Calculated properties

* NaBa3RuO6 (R-3c): r2SCAN meta-GGA E_hull 0.0 meV/atom, cohesive energy (E_coh) 5.13 eV/atom, mass per unit volume 5.95 g/cc
* SnGe3O8 (Immm), mobile holes (h⁺): PBEsol on HSE06 bands high-energy cut-off of the phonon spectrum 103 meV